At the r2SCAN+rVV10 level, tetragonal Mg3MnTe4(001) surface (No. 121) shows a surface energy per unit area of 0.60 J/m^2.

At the r²SCAN level, Hf4NbN5 (R-3m) shows a bulk modulus B_0 of 276 GPa.